First-principles data

With DFT (PBE), we obtain for ordered Hf0.25Ti0.75Si (space group Pmmm) ((001) biaxial strain, ε = +1%) a volume per atom of 15.5 A^3/atom. With DFT (PBE), we obtain for MgZn2S2Se (space group P3m1) ((0001) biaxial strain, ε = -1.5%) a volume per atom of 21.8 A^3/atom. Calculations on Ga2SbBi (space group R3m) with MACE-MPA-0 (machine-learned potential) yield a volume per atom of 31.2 A^3/atom. Calculations on ordered HgSe0.8Te0.2 (space group I-4m2) (uniaxial [100] strain of +1%) with DFT (PBEsol) yield a volume per atom of 30.2 A^3/atom. With DFT (PBE), we obtain for Sr2MnCoO6 (space group P4/mmm) ((110) biaxial strain, ε = -1%) a volume per atom of 11.1 A^3/atom. With DFT (PBEsol), we obtain for AuCuGa2O4 (space group P-6m2) (at 3 GPa) a volume per atom of 11.3 A^3/atom. Calculations on ordered CdSe0.5Te0.5 (space group P4/mmm) with MACE-MPA-0 (machine-learned potential) yield a volume per atom of 26.4 A^3/atom. Calculations on Cd2Hg2SeTe3 (space group R3m) (+1.5% biaxial strain in the (0001) plane) with DFT (PBE) yield a volume per atom of 35.6 A^3/atom.